{"formula": "Ni3GaSb", "sg": "P-6m2", "xc": "r2SCAN meta-GGA", "shear modulus [GPa]": 70, "Young's modulus (Y) [GPa]": 182}
{"formula": "TaVO3", "sg": "R3c", "xc": "r2SCAN meta-GGA", "shear modulus [GPa]": 67, "Young's modulus (Y) [GPa]": 181}
{"formula": "BiGe4Sb3Ti4", "sg": "No. 129", "xc": "r2SCAN meta-GGA", "shear modulus [GPa]": 82, "Young's modulus (Y) [GPa]": 194}
{"formula": "gallium oxide (Ga2O3)", "sg": "No. 166", "xc": "r2SCAN+rVV10", "shear modulus [GPa]": 30, "Young's modulus (Y) [GPa]": 80, "measured": "Ga2O3 (β, C2/m): shear modulus = 88 GPa (Voigt average from measured single-crystal stiffnesses), Young's modulus = 261 GPa (single crystal, nanomechanical resonators)"}
{"formula": "tricalcium tungstate (Ca3WO6)", "sg": "No. 146", "xc": "r2SCAN meta-GGA", "shear modulus [GPa]": 58, "Young's modulus (Y) [GPa]": 150}
{"formula": "Ir2OTi4", "sg": "No. 227", "xc": "r2SCAN meta-GGA", "shear modulus [GPa]": 92, "Young's modulus (Y) [GPa]": 243}
{"formula": "BaSrCaH4Br2", "sg": "P4/nmm", "xc": "r2SCAN meta-GGA", "shear modulus [GPa]": 21, "Young's modulus (Y) [GPa]": 52}
{"formula": "Y2Sc3O7", "sg": "C2/m", "xc": "r2SCAN meta-GGA", "shear modulus [GPa]": 104, "Young's modulus (Y) [GPa]": 263}
{"formula": "AlBa2FO9SiSr4", "sg": "No. 82", "xc": "r2SCAN meta-GGA", "shear modulus [GPa]": 58, "Young's modulus (Y) [GPa]": 145}
{"formula": "CsHf8Sb4Te8", "sg": "No. 187", "xc": "r2SCAN+rVV10", "shear modulus [GPa]": 12, "Young's modulus (Y) [GPa]": 29}
{"formula": "Ba3CrO5", "sg": "No. 140", "xc": "r2SCAN+U", "shear modulus [GPa]": 38, "Young's modulus (Y) [GPa]": 99}
{"formula": "CuNb3O8", "sg": "No. 14", "xc": "r2SCAN meta-GGA", "shear modulus [GPa]": 55, "Young's modulus (Y) [GPa]": 146}
{"formula": "Ru2ScZr", "sg": "No. 225", "xc": "r2SCAN meta-GGA", "shear modulus [GPa]": 83, "Young's modulus (Y) [GPa]": 215}
{"formula": "AsCuMg", "sg": "No. 216", "xc": "r2SCAN meta-GGA", "shear modulus [GPa]": 43, "Young's modulus (Y) [GPa]": 112}
{"formula": "O5SiSn3", "sg": "No. 9", "xc": "r2SCAN meta-GGA", "shear modulus [GPa]": 21, "Young's modulus (Y) [GPa]": 52}
{"formula": "Li4V2O7", "sg": "P212121", "xc": "r2SCAN meta-GGA", "shear modulus [GPa]": 21, "Young's modulus (Y) [GPa]": 56}
{"formula": "MnSi3Ta4", "sg": "No. 140", "xc": "r2SCAN meta-GGA", "shear modulus [GPa]": 128, "Young's modulus (Y) [GPa]": 319}
{"formula": "AlBe2CuO4", "sg": "No. 164", "xc": "r2SCAN meta-GGA", "shear modulus [GPa]": 119, "Young's modulus (Y) [GPa]": 300}
{"formula": "IrOs3Y2", "sg": "No. 166", "xc": "r2SCAN meta-GGA", "shear modulus [GPa]": 59, "Young's modulus (Y) [GPa]": 162}
{"formula": "As3GeHf4S3SeSi8Ta4", "sg": "No. 99", "xc": "r2SCAN meta-GGA", "shear modulus [GPa]": 94, "Young's modulus (Y) [GPa]": 232}
{"formula": "GaO48W12Y11", "sg": "No. 1", "xc": "r2SCAN+U", "shear modulus [GPa]": 67, "Young's modulus (Y) [GPa]": 174}
{"formula": "LiNa2NbO4", "sg": "No. 13", "xc": "r2SCAN meta-GGA", "shear modulus [GPa]": 55, "Young's modulus (Y) [GPa]": 137}
{"formula": "CHfMg2N4Ti2", "sg": "No. 160", "xc": "DFT-LDA", "shear modulus [GPa]": 166, "Young's modulus (Y) [GPa]": 400}
{"formula": "Al4AsSb3", "sg": "No. 31", "xc": "r2SCAN+rVV10", "shear modulus [GPa]": 34, "Young's modulus (Y) [GPa]": 86}
{"formula": "Na2LiCuAl4Si2", "sg": "I4/mmm", "xc": "r2SCAN meta-GGA", "shear modulus [GPa]": 28.6, "Young's modulus (Y) [GPa]": 72.1}
{"formula": "Rh3Pb3Bi4", "sg": "I4/mcm", "xc": "r2SCAN+rVV10", "shear modulus [GPa]": 25, "Young's modulus (Y) [GPa]": 69}
{"formula": "Ba8S3Sb2Te2", "sg": "No. 12", "xc": "r2SCAN+rVV10", "shear modulus [GPa]": 16, "Young's modulus (Y) [GPa]": 41}
{"formula": "Cs3Se4V", "sg": "No. 62", "xc": "r2SCAN+rVV10", "shear modulus [GPa]": 6, "Young's modulus (Y) [GPa]": 17}
{"formula": "BiO2SSb", "sg": "No. 11", "xc": "r2SCAN+D4", "shear modulus [GPa]": 16, "Young's modulus (Y) [GPa]": 41}
{"formula": "AlLi2S8TlZn4", "sg": "No. 111", "xc": "r2SCAN+rVV10", "shear modulus [GPa]": 26, "Young's modulus (Y) [GPa]": 69}
{"formula": "LiMg7N8Sr3Y", "sg": "No. 156", "xc": "r2SCAN meta-GGA", "shear modulus [GPa]": 78, "Young's modulus (Y) [GPa]": 188}
{"formula": "Y7Cu15ZnTaO32", "sg": "P1", "xc": "r2SCAN+U", "shear modulus [GPa]": 73, "Young's modulus (Y) [GPa]": 192}